r2SCAN run on orthorhombic Cd5SSe4(1 0 0) surface (Imm2), 6.5 Å film finished: electron affinity (EA) = 3.99 eV
PBE+D3(BJ) run on AlBNAs (P-6m2) finished: cell volume per atom = 15.0 Å3/atom
HSE06@PBE run on monoclinic BiSbSeTe2 (C2/m), sheet, 2 layers finished: electron affinity (EA) = 4.32 eV
PBE run on monoclinic SnGeSi4O12 (C2) finished: E_form = -2.26 eV per atom
PBEsol run on B20 manganese monosilicide(0 0 1) surface, 6.8 Å film finished: net spin moment = 0.86 Bohr magnetons per atom
HSE06 run on RuPdSi2 (P21) finished: calculated bandgap = 0.00 eV
AM05 run on monoclinic MgZnO2 (Cm), neutral Zn-site vacancy (site 1 of 4), 32-atom cell, from the pure elements (remark: doubtful: it includes the strain energy of another functional's geometry) finished: energy of formation = 5.91 eV
PBE run on hexagonal CoCu(11-20) surface (P-6m2), 5.0 Å film finished: DOS within ~0.2 eV of EF = 1.053 states/eV per atom, electron spin polarization in an energy window around EF = -67.84 %, largest local spin magnetic moment μ_spin = 1.884 μ_B